| Formula | Space group | Functional | Result |
|---|---|---|---|
| D022-Ga3Ti | I4/mmm | PBE | density 6.70 g/cm³; energy above competing phases -41 meV/atom; cohesive energy 3.66 eV/atom; states at Fermi level 0.37 per eV per atom |
| F5FeHg2 | I-4 | r2SCAN | density 5.09 g/cm³; energy above competing phases 190 meV/atom; cohesive energy 3.05 eV/atom |
| NiO13Te6 | R-3 | r2SCAN+U | density 6.01 g/cm³; energy above competing phases 7 meV/atom |
| BrCsF2 | P4/mmm | r2SCAN | density 3.91 g/cm³; energy above competing phases 19 meV/atom; cohesive energy 2.81 eV/atom |